{"formula": "HfO2", "sg": "Pca21", "case": "Si on Hf's site next to Ti on Hf's site, charge -3, spin 3/2, about C1 symmetry, nucleus: O with 1 Si at 1.67 Å, 1 Hf at 2.11 Å and 1 Ti at 2.20 Å, 2.2 Å from the atom with the most spin", "xc": "PBEsol on HSE06 geometries", "remark": "a state with opposed spins is lower; the ground state is unsure; the electron may be partly the host's own", "isotropic part of the ¹⁷O hyperfine tensor [MHz]": -13.5, "anisotropic part b of the ¹⁷O hyperfine interaction (A∥ = a_iso + 2b) [MHz]": -2.56, "Voronoi atomic spin population ρ [electrons]": 0.086}
{"formula": "bixbyite indium sesquioxide", "case": "Zn-N pair (Zn_{In}–N_{O}), charge +3, spin 1/2, on the In site with 6 O at a mean 2.19 Å, about C1 symmetry, nucleus: O with 1 N at 1.33 Å and 2 In at 2.29 to 2.31 Å, 1.33 Å from the atom with the most spin, mean of 2 alike", "xc": "DD-PBE0 on HSE06 geometries", "isotropic part of the ¹⁷O hyperfine tensor [MHz]": -16.1, "anisotropic part b of the ¹⁷O hyperfine interaction (A∥ = a_iso + 2b) [MHz]": -28.3, "oxygen-17 quadrupole coupling constant (QCC) [MHz]": -11.6, "Voronoi atomic spin population ρ [electrons]": 0.154}
{"formula": "sapphire (aluminium oxide)", "case": "Y-Hf pair (Y_{Al}–Hf_{Al}), charge 0, spin 1/2, about C3 symmetry, nucleus: O with 3 Al at 1.81 to 1.96 Å and 1 Y at 2.09 Å, 4.05 Å from the atom with the most spin, mean of 3 alike", "xc": "r2SCAN on HSE06 geometries", "remark": "in a test radical the isotropic part was over 25% off the all-electron value", "isotropic part of the ¹⁷O hyperfine tensor [MHz]": -1.92, "anisotropic part b of the ¹⁷O hyperfine interaction (A∥ = a_iso + 2b) [MHz]": -0.84}
{"formula": "HfZrO4", "sg": "Pc", "case": "Mg on Hf's site next to interstitial H, polar orthorhombic phase, Hf and Zr in alternate (001) planes, charge 0, spin 1/2, about C1 symmetry, nucleus: O with 1 Mg at 2.10 Å, 1 Hf at 2.27 Å and 1 Zr at 2.27 Å, with the most spin", "xc": "PBEsol on HSE06 geometries", "remark": "this charge is never the stable one", "isotropic part of the ¹⁷O hyperfine tensor [MHz]": -24.3, "anisotropic part b of the ¹⁷O hyperfine interaction (A∥ = a_iso + 2b) [MHz]": -91.5, "oxygen-17 quadrupole coupling constant (QCC) [MHz]": -9.76, "Voronoi atomic spin population ρ [electrons]": 0.622}
{"formula": "hexagonal La2O3", "sg": "P-3m1", "case": "F on O's site next to Zr on La's site, charge +1, spin 1/2, on the O site with 6 La at a mean 2.73 Å, about C1 symmetry, nucleus: O with 1 Zr at 2.16 Å and 3 La at 2.49 to 2.64 Å, 2.16 Å from the atom with the most spin", "xc": "DD-PBE0 on HSE06 geometries", "isotropic part of the ¹⁷O hyperfine tensor [MHz]": -14.4, "anisotropic part b of the ¹⁷O hyperfine interaction (A∥ = a_iso + 2b) [MHz]": -1.79, "oxygen-17 quadrupole coupling constant (QCC) [MHz]": -0.69, "Voronoi atomic spin population ρ [electrons]": 0.020}
{"formula": "cubic yttrium(III) oxide", "case": "vacancy-Ge pair (Va_{O}–Ge_{Y}), charge -2, spin 1/2, on the Y site with 6 O at a mean 2.28 Å, about C1 symmetry, nucleus: O with 3 Y at 2.15 to 2.23 Å, 3.29 Å from the atom with the most spin", "xc": "DD-PBE0 on HSE06 geometries", "isotropic part of the ¹⁷O hyperfine tensor [MHz]": -16.4, "anisotropic part b of the ¹⁷O hyperfine interaction (A∥ = a_iso + 2b) [MHz]": -4.01, "oxygen-17 quadrupole coupling constant (QCC) [MHz]": -0.83, "Voronoi atomic spin population ρ [electrons]": 0.038}
{"formula": "quartz (silicon dioxide)", "sg": "P3_221", "case": "O-Zr pair (O_{i}–Zr_{Si}), charge -1, spin 1/2, about C1 symmetry, nucleus: O with 1 Si at 1.79 Å, 1 O at 2.04 Å and 1 Zr at 2.06 Å, part of the defect and with the most spin", "xc": "DD-PBE0 on HSE06 geometries", "isotropic part of the ¹⁷O hyperfine tensor [MHz]": -40.9, "anisotropic part b of the ¹⁷O hyperfine interaction (A∥ = a_iso + 2b) [MHz]": -103, "oxygen-17 quadrupole coupling constant (QCC) [MHz]": -9.34, "Voronoi atomic spin population ρ [electrons]": 0.618}
{"formula": "tetragonal SrTiO3", "sg": "I4/mcm", "case": "Mn on Ti's site, charge 0, spin 3/2, about C1 symmetry, nucleus: O with 1 Ti at 1.92 Å, 1 Mn at 1.95 Å and 2 Sr at 2.66 to 2.69 Å, 1.95 Å from the atom with the most spin", "xc": "DD-PBE0 on HSE06 geometries", "remark": "some of the distortion may be the host's own; its structure isn't quite that of the measured centre", "isotropic part of the ¹⁷O hyperfine tensor [MHz]": 0.51, "anisotropic part b of the ¹⁷O hyperfine interaction (A∥ = a_iso + 2b) [MHz]": 1.84, "oxygen-17 quadrupole coupling constant (QCC) [MHz]": -3.60, "Voronoi atomic spin population ρ [electrons]": 0.012}
{"formula": "MgO (magnesia)", "sg": "Fm-3m", "case": "Hf atom occupying a Mg lattice site (Hf_{Mg}), charge 0, spin 1, about C2h symmetry, nucleus: O with 5 Mg at 2.04 to 2.13 Å and 1 Hf at 2.19 Å, 2.19 Å from the atom with the most spin, mean of 2 alike", "xc": "DD-PBE0 on HSE06 geometries", "isotropic part of the ¹⁷O hyperfine tensor [MHz]": -5.55, "anisotropic part b of the ¹⁷O hyperfine interaction (A∥ = a_iso + 2b) [MHz]": -3.37, "oxygen-17 quadrupole coupling constant (QCC) [MHz]": -0.95, "Voronoi atomic spin population ρ [electrons]": 0.075}
{"formula": "monoclinic zirconium oxide", "case": "Mn atom occupying a Zr lattice site (Mn_{Zr}), charge +1, spin 2, about C1 symmetry, nucleus: O with 1 Mn at 1.87 Å and 2 Zr at 2.10 Å, 1.87 Å from the atom with the most spin", "xc": "r2SCAN on HSE06 geometries", "remark": "in a test radical the isotropic part was over 25% off the all-electron value", "isotropic part of the ¹⁷O hyperfine tensor [MHz]": -1.35, "anisotropic part b of the ¹⁷O hyperfine interaction (A∥ = a_iso + 2b) [MHz]": 3.28}
{"formula": "wurtzite zinc(II) oxide", "sg": "P6_3mc", "case": "Li-Cu pair (Li_{Zn}–Cu_{Zn}), charge 0, spin 1, about Cs symmetry, nucleus: O with 1 Cu at 1.90 Å and 3 Zn at 2.02 to 2.04 Å, 1.9 Å from the atom with the most spin, mean of 2 alike", "xc": "r2SCAN on HSE06 geometries", "remark": "in a test radical the isotropic part was over 25% off the all-electron value", "isotropic part of the ¹⁷O hyperfine tensor [MHz]": -25.9, "anisotropic part b of the ¹⁷O hyperfine interaction (A∥ = a_iso + 2b) [MHz]": -15.2}
{"formula": "HfSiO4 (hafnium orthosilicate)", "sg": "I4_1/amd", "case": "Ti-F pair (Ti_{Hf}–F_{O}), charge -1, spin 1, about Cs symmetry, nucleus: O with 1 Si at 1.60 Å, 1 Ti at 2.11 Å and 1 Hf at 2.13 Å, 2.11 Å from the atom with the most spin", "xc": "PBEsol on HSE06 geometries", "isotropic part of the ¹⁷O hyperfine tensor [MHz]": 6.43, "anisotropic part b of the ¹⁷O hyperfine interaction (A∥ = a_iso + 2b) [MHz]": -0.03, "oxygen-17 quadrupole coupling constant (QCC) [MHz]": -2.30, "Voronoi atomic spin population ρ [electrons]": 0.042}
{"formula": "zircon-type ZrSiO4", "case": "La-F pair (La_{Zr}–F_{O}), charge -1, spin 1/2, about Cs symmetry, nucleus: O with 1 Si at 1.61 Å and 2 Zr at 2.18 to 2.21 Å, 2.21 Å from the atom with the most spin, mean of 2 alike", "xc": "HSE06", "remark": "this charge is never the stable one", "isotropic part of the ¹⁷O hyperfine tensor [MHz]": 6.06, "anisotropic part b of the ¹⁷O hyperfine interaction (A∥ = a_iso + 2b) [MHz]": -2.00, "oxygen-17 quadrupole coupling constant (QCC) [MHz]": -2.73, "asymmetry parameter of the electric-field-gradient (EFG) tensor": 0.87, "Voronoi atomic spin population ρ [electrons]": 0.042, "s-orbital spin population in the atom's PAW sphere [electrons]": -0.001}
{"formula": "monoclinic gallia", "case": "vacancy-C pair (Va_{O}–C_{O}), charge -1, spin 1/2, on the O site with 3 Ga at a mean 1.91 Å and the O site with 4 Ga at a mean 2.01 Å, about Cs symmetry, nucleus: O with 3 Ga at 1.83 to 1.95 Å, 3.53 Å from the atom with the most spin, mean of 2 alike", "xc": "PBEsol on HSE06 geometries", "remark": "this charge is never the stable one", "isotropic part of the ¹⁷O hyperfine tensor [MHz]": -9.67, "anisotropic part b of the ¹⁷O hyperfine interaction (A∥ = a_iso + 2b) [MHz]": -1.27, "oxygen-17 quadrupole coupling constant (QCC) [MHz]": 5.87, "Voronoi atomic spin population ρ [electrons]": 0.012}
{"formula": "InGaZnO4", "sg": "P2/m", "case": "N on O's site next to N on O's site, Ga and Zn ordered in rows, charge -1, spin 1/2, on the O site with 2 Ga and 2 Zn at a mean 2.03 Å and the O site with 2 Ga and 2 Zn at a mean 2.03 Å, about C1 symmetry, nucleus: O with 1 Ga at 1.84 Å and 2 Zn at 1.92 to 2.02 Å, 2.83 Å from the atom with the most spin", "xc": "PBEsol on HSE06 geometries", "isotropic part of the ¹⁷O hyperfine tensor [MHz]": -2.88, "anisotropic part b of the ¹⁷O hyperfine interaction (A∥ = a_iso + 2b) [MHz]": -9.18, "Voronoi atomic spin population ρ [electrons]": 0.053}
{"formula": "tetragonal rutile stannic oxide", "case": "Cr atom occupying a Sn lattice site (Cr_{Sn}), charge +2, spin 1, about C2v symmetry, nucleus: O with 2 Sn at 2.21 Å and 1 Cr at 2.26 Å, 2.26 Å from the atom with the most spin", "xc": "PBEsol on HSE06 geometries", "isotropic part of the ¹⁷O hyperfine tensor [MHz]": -9.96, "anisotropic part b of the ¹⁷O hyperfine interaction (A∥ = a_iso + 2b) [MHz]": -37.3, "oxygen-17 quadrupole coupling constant (QCC) [MHz]": -3.78, "Voronoi atomic spin population ρ [electrons]": 0.523}
{"formula": "rutile GeO2", "sg": "P42/mnm", "case": "vanadium (V, which isn't a vacancy) on Ge's site, charge 0, spin 1/2, about D2h symmetry, nucleus: O with 3 Ge at 1.87 to 1.92 Å, 3.45 Å from the atom with the most spin, mean of 4 alike", "xc": "r2SCAN on HSE06 geometries", "remark": "in a test radical the isotropic part was over 25% off the all-electron value", "isotropic part of the ¹⁷O hyperfine tensor [MHz]": -3.00, "anisotropic part b of the ¹⁷O hyperfine interaction (A∥ = a_iso + 2b) [MHz]": -0.56}
{"formula": "Si2N2O", "sg": "Cmc21", "case": "Co on Si's site, charge +1, spin 3, about C1 symmetry, nucleus: O with 1 Si at 1.63 Å and 1 Co at 1.74 Å, 1.74 Å from the atom with the most spin", "xc": "HSE06", "isotropic part of the ¹⁷O hyperfine tensor [MHz]": -15.8, "anisotropic part b of the ¹⁷O hyperfine interaction (A∥ = a_iso + 2b) [MHz]": -3.86, "oxygen-17 quadrupole coupling constant (QCC) [MHz]": 2.63, "asymmetry parameter of the electric-field-gradient (EFG) tensor": 0.61, "Voronoi atomic spin population ρ [electrons]": 0.373, "s-orbital spin population in the atom's PAW sphere [electrons]": 0.013}
{"formula": "rutile titania", "case": "Os atom occupying a Ti lattice site (Os_{Ti}), charge +3, spin 1/2, about D2h symmetry, nucleus: O with 1 Os at 1.88 Å and 2 Ti at 2.07 to 2.09 Å, 1.88 Å from the atom with the most spin, mean of 4 alike", "xc": "PBEsol on HSE06 geometries", "isotropic part of the ¹⁷O hyperfine tensor [MHz]": -0.46, "anisotropic part b of the ¹⁷O hyperfine interaction (A∥ = a_iso + 2b) [MHz]": -13.4, "oxygen-17 quadrupole coupling constant (QCC) [MHz]": -1.93, "Voronoi atomic spin population ρ [electrons]": 0.084}